Simulation summary

1. nickel niobate (NiNb2O6) (Cmmm, No. 65): N12 (remark: not the ground state) calculated energy band gap 0.34 eV [expt.: NiNb2O6 (columbite-type orthorhombic, Pbcn): band gap 2.2 eV]
2. C14H12N2O4 (P-1): LDA calculated energy band gap 2.80 eV